DFT results

1. Q³ α-cristobalite SiO2(101) surface (4.9 SiOH nm⁻²), band of the O-H stretch of hydrogen-bonded OH bonded to Si (the higher in wavenumber of 2 such; one mode per cell) at the reacting site after the step O-Ru(EtCp)* + N2H4 → O-Ru(NHNH2)* + EtCpH (earlier: Ru(EtCp)(dmpd) binds at O-H and loses dmpd as Hdmpd; dmpd = 2,4-dimethylpentadienyl), cell area 1.6 nm²: r2SCAN+rVV10 (remark: not checked against measurements; the product may have lower forms) IR intensity per cell with the field normal to the surface 14 km/mol